First-principles data

C2H6 adsorbed on the clean Ir(111) surface, coverage 0.98 × 10¹⁴ cm⁻², molecular state by r2SCAN+rVV10 => shortest H-Ir bond length between adsorbate and surface 2.40 Å, largest change in C-H bond length on adsorption 0.015 Å, largest change in d(C–C) from the free to the adsorbed molecule -0.008 Å